When normal spinel MgAl2O4 is calculated with r²SCAN + spin-orbit coupling, the hole-band spin splitting is 0.00 meV, the VB spin-splitting coefficient α is 0.00 eV Å, the conduction band spin-splitting energy is 0.00 meV and the spin-splitting coefficient αCB is 0.00 eV Å.